Computed values

Calculations on C12H9ClN4Pt [C2/c] with r2SCAN+rVV10 yield an energy separation ΔE to the next valence band of 0.00 eV. With r2SCAN, we obtain for Cu3InTiS4 [P21/m] an energy separation ΔE to the next valence band of 0.03 eV. Calculations on BaAcNpO6 [P-31c] with r2SCAN yield an energy separation ΔE to the next valence band of 0.13 eV. With r2SCAN+rVV10, we obtain for CsTlZnBr4 [P21/m] an energy separation ΔE to the next valence band of 0.22 eV. With r2SCAN, we obtain for SrSiO3 [P212121] an energy separation ΔE to the next valence band of 0.00 eV. Calculations on Ba3Sb4Se9 [P21/c] with r2SCAN+rVV10 yield an energy separation ΔE to the next valence band of 0.00 eV. Calculations on K3Sr2SbO6 [C2/m] with r2SCAN yield an energy separation ΔE to the next valence band of 0.03 eV. With r2SCAN, we obtain for Tl3Ag(SeO4)2 [P-3m1] an energy separation ΔE to the next valence band of 0.00 eV. Calculations on Li5BS4 [Pmmn] with r2SCAN yield an energy separation ΔE to the next valence band of 0.00 eV. Calculations on RbNaLiSb [R3m] with r2SCAN+rVV10 yield an energy separation ΔE to the next valence band of 0.00 eV. Calculations on Na2Mg2P3O9N [P213] with r2SCAN yield an energy separation ΔE to the next valence band of 0.00 eV. With r2SCAN, we obtain for Sr2SnO(PO4)2 [C2/c] an energy separation ΔE to the next valence band of 0.00 eV. Calculations on C20H14F4O4 [P-1] with r2SCAN+rVV10 yield an energy separation ΔE to the next valence band of 0.02 eV. With r2SCAN+rVV10, we obtain for PbCeAg2Br8 [P-1] an energy separation ΔE to the next valence band of 0.22 eV. With r2SCAN, we obtain for Cs3Mg2CdF9 [P-3m1] an energy separation ΔE to the next valence band of 0.00 eV. Calculations on Li4PbPtO6 [C2] with r2SCAN yield an energy separation ΔE to the next valence band of 0.11 eV. Calculations on C14H20N2O3S [P-1] with r2SCAN+rVV10 yield an energy separation ΔE to the next valence band of 0.07 eV. Calculations on Cs2CaBr4 [I4/mmm] with r2SCAN+rVV10 yield an energy separation ΔE to the next valence band of 0.00 eV. Calculations on wurtzite BeTe [P63mc] with r2SCAN yield an energy separation ΔE to the next valence band of 0.00 eV. Calculations on Sn2SiSe4 [P21/c] with r2SCAN+rVV10 yield an energy separation ΔE to the next valence band of 0.18 eV. Calculations on BaSrZnTe3 [Pnma] with r2SCAN+rVV10 yield an energy separation ΔE to the next valence band of 0.00 eV. With r2SCAN+rVV10, we obtain for C13H16O3 [P21] an energy separation ΔE to the next valence band of 0.00 eV. With r2SCAN+rVV10, we obtain for C10H9Cl4N3Pt [P21/m] an energy separation ΔE to the next valence band of 0.38 eV. Calculations on InAsF6 [R-3] with r2SCAN yield an energy separation ΔE to the next valence band of 2.53 eV. Calculations on C13H9NO5 [P-1] with r2SCAN+rVV10 yield an energy separation ΔE to the next valence band of 0.01 eV. With r2SCAN, we obtain for Mg2HfSnN4 [P2/m] an energy separation ΔE to the next valence band of 0.01 eV. Calculations on K2NaZnH5 [I4/mcm] with r2SCAN yield an energy separation ΔE to the next valence band of 0.00 eV. Calculations on Na3Ag2Br5 [I4/mmm] with r2SCAN+rVV10 yield an energy separation ΔE to the next valence band of 0.00 eV. Calculations on C5H5ON3 [P-1] with r2SCAN+rVV10 yield an energy separation ΔE to the next valence band of 0.13 eV. Calculations on Li4SnSe4 [Pnma] with r2SCAN yield an energy separation ΔE to the next valence band of 0.00 eV. Calculations on AgPdInO4 [Imma] with r2SCAN yield an energy separation ΔE to the next valence band of 0.19 eV. With r2SCAN+rVV10, we obtain for Li2TlBiCl6 [R-3] an energy separation ΔE to the next valence band of 1.12 eV.